Computed values

r2SCAN+rVV10 predicts that Fm-3m CaF2(110) on F-43m InAs(110) has a work of separation W_sep of 0.325 J/m², a minimum atom–atom distance between film and substrate of 2.18 Å and an interface dipole potential of -1.15 eV.

r2SCAN+rVV10 predicts that TiN(001) on KBr(110) (rock salt structure) (remark: this method failed a lab check: a work of adhesion's change between two substrates) has a work of separation W_sep of 0.360 J/m², a work of adhesion Wad (at most 2γ_metal) of 0.364 J/m² and a Young contact angle θY of 143 degrees.

r2SCAN+rVV10 gives cubic Laves phase YPt2(110) deposited on hexagonal AlN(11-20) (remark: this method failed a lab check: work of separation) a work of separation W_sep of 2.18 J/m².

r2SCAN+rVV10 predicts that Fm-3m Al(111) on Fm-3m Pt(111) has a work of separation W_sep of 5.39 J/m², a minimum atom–atom distance between film and substrate of 2.53 Å and a Φ(film) − Φ(substrate) of -1.77 eV.

r2SCAN+rVV10 predicts that monoclinic Al2O3(100) deposited on chalcopyrite MgGeP2(001) has a work of separation W_sep of 0.630 J/m², a minimum atom–atom distance between film and substrate of 2.12 Å and an interface dipole potential of -0.104 eV.

r2SCAN+rVV10 gives rock-salt InTe(100) deposited on tetragonal ZnF2(100) (remark: this method failed a lab check: work of separation) a work of separation W_sep of 0.231 J/m².

r2SCAN+rVV10 predicts that the interface between Pb(111) and baddeleyite-type ZrO2(−111) (remark: this method failed a lab check: a work of adhesion's change between two substrates) has a work of separation W_sep of 0.470 J/m², a work of adhesion Wad (at most 2γ_metal) of 0.469 J/m² and a Young contact angle θY of 89.6 degrees.

r2SCAN+rVV10 gives Fm-3m SrF2(110) on Cmcm CaPtO3(110) a work of separation W_sep of 1.06 J/m², a minimum atom–atom distance between film and substrate of 2.07 Å and an interface dipole potential of -1.64 eV.

r2SCAN+rVV10 predicts that hexagonal YCu5(10-10) deposited on hexagonal GaN(10-10) (remark: this method failed a lab check: work of separation) has a work of separation W_sep of 2.51 J/m².

r2SCAN+rVV10 gives α-Mg3Sb2(0001) deposited on orthorhombic Sr2Nb2O7(010) a work of separation W_sep of 1.03 J/m², a minimum atom–atom distance between film and substrate of 1.98 Å and an interface dipole potential of -0.0818 eV.

r2SCAN+rVV10 predicts that tetragonal Hf3Te2(001) deposited on orthorhombic Fe3Al2Si4(010) has a work of separation W_sep of 0.670 J/m², a minimum atom–atom distance between film and substrate of 2.72 Å and a Φ(film) − Φ(substrate) of 0.118 eV.

r2SCAN+rVV10 predicts that cubic NdSe(100) deposited on cubic AcH2(111) has a work of separation W_sep of 0.894 J/m², a minimum atom–atom distance between film and substrate of 2.43 Å and a Φ(film) − Φ(substrate) of 0.216 eV.

r2SCAN+rVV10 predicts that tetragonal GeO2(110) deposited on TiO2(110) [P42/mnm], coincidence cell 2 has a work of separation W_sep of 2.39 J/m², a minimum atom–atom distance between film and substrate of 1.90 Å and an interface dipole potential of 0.959 eV.

r2SCAN+rVV10 gives fcc Au(111) deposited on cubic MgPd(111) a work of separation W_sep of 2.57 J/m², a minimum atom–atom distance between film and substrate of 2.64 Å and a Φ(film) − Φ(substrate) of 0.811 eV.

r2SCAN+rVV10 gives cubic AuZn(100) deposited on hexagonal AlN(10-10), coincidence cell 2 (remark: this method failed a lab check: work of separation) a work of separation W_sep of 2.30 J/m².

r2SCAN+rVV10 predicts that F-43m ZnS(110) on Immm Rb2PtS2(013), fit 3 has a work of separation W_sep of 0.540 J/m², a minimum atom–atom distance between film and substrate of 2.32 Å and an interface dipole potential of 2.33 eV.

r2SCAN+rVV10 predicts that tetragonal ZrO2(001) deposited on orthorhombic K2PtS2(001) has a work of separation W_sep of 0.402 J/m², a minimum atom–atom distance between film and substrate of 2.81 Å and an interface dipole potential of 1.27 eV.

r2SCAN+rVV10 gives hexagonal Ru(10-11) deposited on tetragonal HfO2(001), coincidence cell 2 (remark: this method failed a lab check: work of separation) a work of separation W_sep of 1.70 J/m².

r2SCAN+rVV10 gives cubic NbC(100) deposited on cubic CoGa(110) a work of separation W_sep of 2.04 J/m², a minimum atom–atom distance between film and substrate of 1.87 Å and a Φ(film) − Φ(substrate) of -1.25 eV.

r2SCAN+rVV10 gives rhombohedral CdCl2(0001) deposited on chalcopyrite AgGaTe2(101) a work of separation W_sep of 0.152 J/m², a minimum atom–atom distance between film and substrate of 3.49 Å and an interface dipole potential of -0.0436 eV.

r2SCAN+rVV10 gives β-BaB2O4(11-20) deposited on tetragonal K2PdCl4(100) a work of separation W_sep of 0.481 J/m², a minimum atom–atom distance between film and substrate of 2.48 Å and an interface dipole potential of 0.539 eV.

r2SCAN+rVV10 gives bcc Mo(110) deposited on L12 HfIr3(110) a work of separation W_sep of 5.67 J/m², a minimum atom–atom distance between film and substrate of 2.51 Å and a Φ(film) − Φ(substrate) of -0.142 eV.

r2SCAN+rVV10 predicts that tetragonal InGaSb2(100) [zincblende (110)] deposited on cubic ZnSe(110) has a work of separation W_sep of 0.367 J/m², a minimum atom–atom distance between film and substrate of 2.58 Å and an interface dipole potential of -0.325 eV.

r2SCAN+rVV10 predicts that orthorhombic Ca3SiO(100) deposited on cubic BeS(110) has a work of separation W_sep of 0.559 J/m², a minimum atom–atom distance between film and substrate of 2.78 Å and an interface dipole potential of -1.44 eV.